Computed values

a-InGaZnO (In:Ga:Zn = 1:1:2), Zn atom (neighbours O at 1.92, 1.94, 2.11, 2.14 and 2.26 Å; nearest metal Zn at 2.77 Å; 3.85 Å from the defect) at interstitial H (charge 0; as H on metal; nearest metals Zn at 1.7 Å, Zn at 1.7 Å, Ga at 2.7 Å, Zn at 3.1 Å and In at 3.2 Å); LAK on r2SCAN geometries (remark: a learned potential made the glass; the structure isn't a minimum in HSE06; this form is never the stable one in HSE06); s-projected atomic spin population (PAW sphere) -0.002 electrons; p-projected spin density integrated over the atomic PAW sphere 0.000 electrons; local d spin magnetization in the PAW sphere 0.010 electrons
bare (110) face of NiAl, N atom (bonded to 2 C and Si) of intact adsorbed SiH(NMe2)3, coverage 1.08 per nm²; r2SCAN on r2SCAN+rVV10 geometries (remark: at best metastable, as a reacted form is lower); atoms-in-molecules (AIM) charge on N in the ground state -1.56 e